DFT results

PET-OMat-S (machine-learned potential) predicts that Zn5S3Te2 [R3m] has a B_0 of 53 GPa.